Within optB88-vdW, the V_{Ge} (q = 0) defect in ordered Sn₀.₂₅Ge₀.₅Si₀.₂₅O₂ (P2/m) (48-atom cell, μ_i = μ_i(pure element)) (remark: doubtful: it includes the strain energy of another functional's geometry) is found to have a defect formation energy of 11.43 eV.
Within DFT-r2SCAN, the V_{Al} (q = 0) defect in AlNbO₄ (P2/c) (48-atom cell, μ_i = μ_i(pure element)) is found to have a defect formation energy of 13.41 eV.